Calculated properties

Within r2SCAN, monoclinic BaAgGa₁₁ (C2/m) is found to have an interband ε2 (0.5 eV) of 152, an interband ε2 (0.75 eV) of 111, an interband ε2 (1 eV) of 85, an interband ε2 (1.25 eV) of 70, an interband ε2 (1.5 eV) of 56 and an interband ε2 (2 eV) of 32. Y2AgIn (Fm-3m) was studied in r2SCAN, where its interband ε2 (3 eV) equals 10 and its interband ε2 (5 eV) equals 3.9. orthorhombic Sr₄Zn₃In (Pmm2) was studied in r2SCAN, where its interband ε2 (0.5 eV) equals 47, its interband ε2 (0.75 eV) equals 30, its interband ε2 (1 eV) equals 24, its interband ε2 (1.25 eV) equals 21, its interband ε2 (1.5 eV) equals 13 and its interband ε2 (2 eV) equals 6.5. Within r2SCAN, orthorhombic Er₂Ni₃B₆ (Cmmm) is found to have an interband ε2 (0.5 eV) of 47, an interband ε2 (0.75 eV) of 36, an interband ε2 (1 eV) of 34, an interband ε2 (1.25 eV) of 35, an interband ε2 (1.5 eV) of 30 and an interband ε2 (2 eV) of 18. Within r2SCAN, orthorhombic LaIr₂Al₅ (Immm) is found to have an interband ε2 (0.5 eV) of 41, an interband ε2 (0.75 eV) of 39, an interband ε2 (1 eV) of 31, an interband ε2 (1.25 eV) of 30, an interband ε2 (1.5 eV) of 23 and an interband ε2 (2 eV) of 14. rhombohedral YScTe₂ (R-3m) was studied in r2SCAN+rVV10, where its interband ε2 (3 eV) equals 3.3 and its interband ε2 (5 eV) equals 9.2. Within r2SCAN+rVV10, BaRu2Sb2 (I4/mmm) is found to have an interband ε2 (0.5 eV) of 19, an interband ε2 (0.75 eV) of 14, an interband ε2 (1 eV) of 18, an interband ε2 (1.25 eV) of 25, an interband ε2 (1.5 eV) of 16 and an interband ε2 (2 eV) of 16. Within r2SCAN, Y3CuIn5 (P-62m) is found to have an interband ε2 (3 eV) of 18 and an interband ε2 (5 eV) of 6.6.